Simulation summary

tetragonal Sc<sub>2</sub>FeRu [P4/mmm, #123] was studied in DFT-LDA (remark: doubtful: the cell and its end members may not have kept one structure), where its E<sub>mix</sub> (ref. ScFe and ScRu, both Pm-3m) equals 7.194 meV per atom.